Calculated properties

PET-OMat-S (machine-learned potential) predicts that WMoSi$_{4}$ (P2$_{1}$/m, #11) has a bulk modulus B of 209 GPa.

MACE-MPA-0 (machine-learned potential) predicts that PtPdNi$_{2}$Si$_{2}$Ge$_{2}$ (Pm, #6) has a bulk modulus B of 140 GPa.

GGA-PBE predicts that Zn$_{2}$Sc$_{3}$GaO$_{8}$ (R$\bar{3}$m, #166) has a bulk modulus B of 151 GPa.

PET-OMat-S (machine-learned potential) predicts that Mn$_{2}$SiGe (P2$_{1}$, #4) has a bulk modulus B of 109 GPa.

GGA-PBE gives YSc3Cu4 (Im-3m) a bulk modulus B of 83 GPa.

PET-OMat-S (machine-learned potential) gives Co$_{3}$Ni$_{3}$Sb$_{2}$ (P4mm, #99) a bulk modulus B of 176 GPa.

PBE+D3(BJ) gives As3P (R-3m) a bulk modulus B of 57 GPa.

MACE-MPA-0 (machine-learned potential) predicts that Sn$_{2}$SiGeO$_{8}$ (Pm, #6) has a bulk modulus B of 202 GPa.

MACE-MPA-0+D3(BJ) (machine-learned potential) predicts that Sn$_{3}$SiC$_{4}$ (P$\bar{4}$3m, #215) has a bulk modulus B of 172 GPa.

PET-OMAD-S (machine-learned potential) predicts that MgZn4Te5 (R3m) has a bulk modulus B of 45 GPa.

PET-MAD-S 1.6+D3(BJ) (machine-learned potential) predicts that CaCdI$_{4}$ (P2/m, #10) has a bulk modulus B of 15 GPa.

MACE-MPA-0+D3(BJ) (machine-learned potential) predicts that BiSbSeTe$_{2}$ (Pm, #6) has a bulk modulus B of 34 GPa.

GGA-PBEsol gives In2Ga3PAs4 (I-4m2) a bulk modulus B of 65 GPa.

SevenNet-0 (machine-learned potential) gives MnFeCo (P3m1, #156) a bulk modulus B of 332 GPa.

PET-OMAD-S (machine-learned potential) gives HfZrTi$_{2}$Ge$_{4}$Si$_{4}$ (C222, #21) a bulk modulus B of 123 GPa.

GGA-PBEsol predicts that GaBNP (Pmn2$_{1}$, #31) has a bulk modulus B of 171 GPa.

PET-MAD-S 1.6 (machine-learned potential) gives In$_{2}$GaP$_{2}$Sb (P3m1, #156) a bulk modulus B of 56 GPa.

SevenNet-l3i5 (machine-learned potential) gives CoNiB2 (Amm2) a bulk modulus B of 286 GPa.

PET-OMAD-S+D3(BJ) (machine-learned potential) predicts that Mg$_{2}$Zn$_{2}$SeTe$_{3}$ (Pmm2, #25) has a bulk modulus B of 48 GPa.

GGA-PBEsol predicts that CsAg$_{3}$Cl$_{4}$ (Pm$\bar{3}$m, #221) has a bulk modulus B of 34 GPa.

GGA-PBEsol gives YSc$_{2}$In$_{2}$N$_{5}$ (I4mm, #107) a bulk modulus B of 183 GPa.

GGA-PBEsol predicts that Mn$_{2}$NbVO$_{7}$ (Cm, #8) has a bulk modulus B of 108 GPa.

GGA-PBEsol predicts that Si3GeO8 (C2) has a bulk modulus B of 15 GPa.

MACE-MPA-0 (machine-learned potential) gives Sn$_{3}$Pb$_{5}$S$_{2}$Se$_{2}$Te$_{4}$ (P1, #1) a bulk modulus B of 32 GPa.